Simulation summary

ordered BiBr0.5I2.5 in Cm, atomically thin sheet, 2-layer-thick film
functional: PBE+D3(BJ)
average nearest-neighbor distance: 3.022 angstrom
thickness between the outermost atoms: 10.61 angstrom
mean layer spacing: 6.905 angstrom

VCrPt4 in C2/m, (1 0 0) facet, slab thickness = 4.2 Å
functional: PBE
remark: not the ground state
average nearest-neighbor distance: 2.658 angstrom
vertical distance between the film's topmost and bottommost nuclei: 2.772 angstrom
smallest interatomic separation: 2.640 angstrom

ordered Zr0.5Ti0.5O2 in I-4m2, (1 0 0) facet, slab thickness = 5.9 Å
functional: PBE
average nearest-neighbor distance: 1.906 angstrom
vertical distance between the film's topmost and bottommost nuclei: 4.869 angstrom
smallest interatomic separation: 1.754 angstrom

As in Cmce, atomically thin sheet, layer count 1
functional: PBE+D3(BJ)
average nearest-neighbor distance: 2.471 angstrom
thickness between the outermost atoms: 2.413 angstrom
lattice parameter a: 3.730 angstrom
unit-cell edge length b: 4.440 angstrom

MnP-type PtGe, (0 1 0) facet, slab thickness = 5.6 Å
functional: PBE
average nearest-neighbor distance: 2.491 angstrom
vertical distance between the film's topmost and bottommost nuclei: 3.784 angstrom
smallest interatomic separation: 2.468 angstrom

CoAgIr in Imm2, (1 0 0) facet, slab thickness = 4.0 Å
functional: PBEsol
average nearest-neighbor distance: 2.484 angstrom
vertical distance between the film's topmost and bottommost nuclei: 2.957 angstrom
smallest interatomic separation: 2.266 angstrom

half-Heusler HfNiSi, (1 1 0) facet, slab thickness = 10.1 Å
functional: PBEsol
average nearest-neighbor distance: 2.405 angstrom
vertical distance between the film's topmost and bottommost nuclei: 8.162 angstrom
smallest interatomic separation: 2.338 angstrom

4H-NbSe2, atomically thin sheet, 3-layer-thick film
functional: PBE+D3(BJ)
average nearest-neighbor distance: 2.595 angstrom
thickness between the outermost atoms: 15.74 angstrom
mean layer spacing: 6.180 angstrom

InGaS3 in C2/m, (1 1 0) facet, slab thickness = 11.0 Å
functional: r²SCAN
average nearest-neighbor distance: 2.297 angstrom
vertical distance between the film's topmost and bottommost nuclei: 10.29 angstrom
smallest interatomic separation: 2.137 angstrom

AuZn in P63/mmc, (10-10) facet, slab thickness = 3.4 Å
functional: PBEsol
average nearest-neighbor distance: 2.486 angstrom
vertical distance between the film's topmost and bottommost nuclei: 1.429 angstrom
smallest interatomic separation: 2.486 angstrom

Ca3In2As4 in Pnnm, (001) surface, 6.5 Å film
functional: PBEsol
average nearest-neighbor distance: 2.752 angstrom
vertical distance between the film's topmost and bottommost nuclei: 4.766 angstrom
smallest interatomic separation: 2.625 angstrom

TaP2 in C2/m, (1 0 0) facet, slab thickness = 3.9 Å
functional: PBEsol
average nearest-neighbor distance: 2.310 angstrom
vertical distance between the film's topmost and bottommost nuclei: 2.047 angstrom
smallest interatomic separation: 2.058 angstrom

InSbSeTe2 in R3m, atomically thin sheet, 3-layer-thick film
functional: PBE+D3(BJ)
average nearest-neighbor distance: 2.903 angstrom
thickness between the outermost atoms: 25.90 angstrom
mean layer spacing: 9.495 angstrom

VPtSSe3 in Pm, atomically thin sheet, 2-layer-thick film
functional: PBE+D3(BJ)
average nearest-neighbor distance: 2.420 angstrom
thickness between the outermost atoms: 8.844 angstrom
mean layer spacing: 5.621 angstrom

SiO2 in I-4, (1 1 0) facet, slab thickness = 18.8 Å
functional: PBE
average nearest-neighbor distance: 1.622 angstrom
vertical distance between the film's topmost and bottommost nuclei: 18.22 angstrom
smallest interatomic separation: 1.533 angstrom

OsRhAl2 in Fm-3m, (1 1 0) facet, slab thickness = 8.4 Å
functional: PBEsol
average nearest-neighbor distance: 2.548 angstrom
vertical distance between the film's topmost and bottommost nuclei: 6.368 angstrom
smallest interatomic separation: 2.524 angstrom